DFT results

Within DFT-HSE06, sodium calcium thulium sulfide (NaCaTmS3) [Imm2, orthorhombic] (temperature: 300) is found to have a κL along the highest-κL direction (BTE, HSE06, 300 K) of 7.00 W/m·K, an isotopically pure mean κL at room temperature (HSE06, BTE) of 5.28 W/m·K, a four-phonon scattering fraction for heat-carrying phonons at room temperature (BTE, HSE06) of 11.5 %, a HSE06 BTE mean free path Λ50 at 50% thermal conductivity accumulation at room temperature of 44.1 nm, a phonon thermal conductivity along a at room temperature from the BTE with HSE06 force constants of 5.57 W/m·K and a κL along b at room temperature (BTE, HSE06) of 7.00 W/m·K.

tantalum cobalt indium antimonide (Ta2Co2InSb) [P-4m2, tetragonal] (temperature: 300) was studied in DFT-HSE06, where its κL along the highest-κL direction (BTE, HSE06, 300 K) equals 19.74 W/m·K, its isotopically pure mean κL at room temperature (HSE06, BTE) equals 19.32 W/m·K, its four-phonon scattering fraction for heat-carrying phonons at room temperature (BTE, HSE06) equals 3.6 %, its HSE06 BTE mean free path Λ50 at 50% thermal conductivity accumulation at room temperature equals 49.0 nm, its phonon thermal conductivity along a at room temperature from the BTE with HSE06 force constants equals 19.74 W/m·K and its κL along b at room temperature (BTE, HSE06) equals 19.74 W/m·K.

MoO(SO4) [P21/m, monoclinic] (temperature: 300) was studied in DFT-HSE06 (remark: without scattering by spins), where its κL along the highest-κL direction (BTE, HSE06, 300 K) equals 4.03 W/m·K, its isotopically pure mean κL at room temperature (HSE06, BTE) equals 2.87 W/m·K, its phonon thermal conductivity along a at room temperature from the BTE with HSE06 force constants equals 4.02 W/m·K, its κL along b at room temperature (BTE, HSE06) equals 2.86 W/m·K and its lattice thermal conductivity along the c axis at room temperature (BTE, HSE06) equals 1.65 W/m·K.

Within HSE06+D3, yttrium oxide bromide (YOBr) [P4/nmm, tetragonal] (temperature: 300) is found to have a κL along the highest-κL direction (BTE, HSE06, 300 K) of 8.41 W/m·K, an isotopically pure mean κL at room temperature (HSE06, BTE) of 6.14 W/m·K, a four-phonon scattering fraction for heat-carrying phonons at room temperature (BTE, HSE06) of 10.5 %, a HSE06 BTE mean free path Λ50 at 50% thermal conductivity accumulation at room temperature of 9.0 nm, a phonon thermal conductivity along a at room temperature from the BTE with HSE06 force constants of 8.41 W/m·K and a κL along b at room temperature (BTE, HSE06) of 8.41 W/m·K.

cesium zinc telluride (Cs2Zn3Te4) [Ibam, orthorhombic] (temperature: 300) was studied in DFT-HSE06, where its κL along the highest-κL direction (BTE, HSE06, 300 K) equals 0.70 W/m·K, its isotopically pure mean κL at room temperature (HSE06, BTE) equals 0.57 W/m·K, its four-phonon scattering fraction for heat-carrying phonons at room temperature (BTE, HSE06) equals 19.4 %, its HSE06 BTE mean free path Λ50 at 50% thermal conductivity accumulation at room temperature equals 7.8 nm, its phonon thermal conductivity along a at room temperature from the BTE with HSE06 force constants equals 0.70 W/m·K and its κL along b at room temperature (BTE, HSE06) equals 0.64 W/m·K.

Within DFT-HSE06, rubidium indium telluride (RbInTe2) [I4/mcm, tetragonal] (temperature: 300) is found to have a κL along the highest-κL direction (BTE, HSE06, 300 K) of 1.88 W/m·K, an isotopically pure mean κL at room temperature (HSE06, BTE) of 0.95 W/m·K, a four-phonon scattering fraction for heat-carrying phonons at room temperature (BTE, HSE06) of 19.7 %, a HSE06 BTE mean free path Λ50 at 50% thermal conductivity accumulation at room temperature of 7.9 nm, a phonon thermal conductivity along a at room temperature from the BTE with HSE06 force constants of 0.48 W/m·K and a κL along b at room temperature (BTE, HSE06) of 0.48 W/m·K.

Within DFT-HSE06, PtVO4 [Cmmm] (temperature: 300) (remark: without scattering by spins) is found to have a κL along the highest-κL direction (BTE, HSE06, 300 K) of 83.10 W/m·K, an isotopically pure mean κL at room temperature (HSE06, BTE) of 51.25 W/m·K, a phonon thermal conductivity along a at room temperature from the BTE with HSE06 force constants of 32.89 W/m·K, a κL along b at room temperature (BTE, HSE06) of 36.75 W/m·K and a lattice thermal conductivity along the c axis at room temperature (BTE, HSE06) of 83.10 W/m·K.

Within DFT-HSE06, half-Heusler LiAlGe (temperature: 300) is found to have a κL along the highest-κL direction (BTE, HSE06, 300 K) of 17.51 W/m·K, an isotopically pure mean κL at room temperature (HSE06, BTE) of 18.53 W/m·K, a relative weight of four-phonon processes in the scattering of heat-conducting phonons at room temperature with the HSE06 hybrid functional of 5 %, a HSE06 BTE mean free path Λ50 at 50% thermal conductivity accumulation at room temperature of 85.0 nm, a phonon thermal conductivity along a at room temperature from the BTE with HSE06 force constants of 17.51 W/m·K and a κL along b at room temperature (BTE, HSE06) of 17.51 W/m·K.

barium magnesium platinum oxide (BaMgPt2O6) [C2221, orthorhombic] was studied in DFT-HSE06, where its κL along the highest-κL direction (BTE, HSE06, 300 K) equals 18.37 W/m·K.

Al5C3N [P63/mmc, hexagonal] was studied in DFT-HSE06, where its κL along the highest-κL direction (BTE, HSE06, 300 K) equals 17.93 W/m·K.

WTe7O24 [R-3, rhombohedral] (temperature: 300) was studied in DFT-HSE06, where its κL along the highest-κL direction (BTE, HSE06, 300 K) equals 49.82 W/m·K, its isotopically pure mean κL at room temperature (HSE06, BTE) equals 39.60 W/m·K, its four-phonon scattering fraction for heat-carrying phonons at room temperature (BTE, HSE06) equals 2.0 %, its HSE06 BTE mean free path Λ50 at 50% thermal conductivity accumulation at room temperature equals 80.9 nm, its phonon thermal conductivity along a at room temperature from the BTE with HSE06 force constants equals 33.14 W/m·K and its κL along b at room temperature (BTE, HSE06) equals 33.14 W/m·K.

Al2O3 [Cmc21] (temperature: 300) was studied in DFT-HSE06, where its κL along the highest-κL direction (BTE, HSE06, 300 K) equals 37.37 W/m·K, its isotopically pure mean κL at room temperature (HSE06, BTE) equals 31.89 W/m·K, its four-phonon scattering fraction for heat-carrying phonons at room temperature (BTE, HSE06) equals 13.0 %, its HSE06 BTE mean free path Λ50 at 50% thermal conductivity accumulation at room temperature equals 75.0 nm, its phonon thermal conductivity along a at room temperature from the BTE with HSE06 force constants equals 24.25 W/m·K and its κL along b at room temperature (BTE, HSE06) equals 33.89 W/m·K. In experiments on Al2O3 (corundum, R-3c), the thermal conductivity is 0.3 W/(cm K) (in the basal plane, 298 K).

Within DFT-HSE06, zirconium tin oxide (ZrSn2O6) [P42/mnm, tetragonal] (temperature: 300) is found to have a κL along the highest-κL direction (BTE, HSE06, 300 K) of 30.91 W/m·K, an isotopically pure mean κL at room temperature (HSE06, BTE) of 27.31 W/m·K, a four-phonon scattering fraction for heat-carrying phonons at room temperature (BTE, HSE06) of 4.0 %, a HSE06 BTE mean free path Λ50 at 50% thermal conductivity accumulation at room temperature of 81.3 nm, a phonon thermal conductivity along a at room temperature from the BTE with HSE06 force constants of 24.00 W/m·K and a κL along b at room temperature (BTE, HSE06) of 24.00 W/m·K.

ordered ZnSe0.25S0.75 [P-43m, cubic] (temperature: 300) was studied in DFT-HSE06, where its κL along the highest-κL direction (BTE, HSE06, 300 K) equals 20.21 W/m·K, its isotopically pure mean κL at room temperature (HSE06, BTE) equals 21.37 W/m·K, its four-phonon scattering fraction for heat-carrying phonons at room temperature (BTE, HSE06) equals 13.1 %, its HSE06 BTE mean free path Λ50 at 50% thermal conductivity accumulation at room temperature equals 248.1 nm, its phonon thermal conductivity along a at room temperature from the BTE with HSE06 force constants equals 20.21 W/m·K and its κL along b at room temperature (BTE, HSE06) equals 20.21 W/m·K.

Ni2(AsO4)F [Cc, monoclinic] (temperature: 300) was studied in DFT-HSE06 (remark: without scattering by spins), where its κL along the highest-κL direction (BTE, HSE06, 300 K) equals 4.61 W/m·K, its isotopically pure mean κL at room temperature (HSE06, BTE) equals 4.39 W/m·K, its phonon thermal conductivity along a at room temperature from the BTE with HSE06 force constants equals 4.01 W/m·K, its κL along b at room temperature (BTE, HSE06) equals 4.61 W/m·K and its lattice thermal conductivity along the c axis at room temperature (BTE, HSE06) equals 4.23 W/m·K.

Cu2In2Se3S [C2, monoclinic] was studied in DFT-HSE06, where its κL along the highest-κL direction (BTE, HSE06, 300 K) equals 6.06 W/m·K.